DFT results

At the GGA-PBEsol level, a rutile TiO2 supercell (8 formula units) with 1 Ga and 1 P substituting for Ti atoms (lowest arrangement found, stress-free, space group P1, the ideal rutile cell's axes a ≤ b) (remark: the same calculation in PBEsol on the r2SCAN+rVV10 structure missed its lab check; functionals give different space groups) shows a high-frequency dielectric constant along a of 6.09, a high-frequency relative permittivity ε∞ in the b direction of 6.08 and a high-frequency dielectric constant along c of 7.44.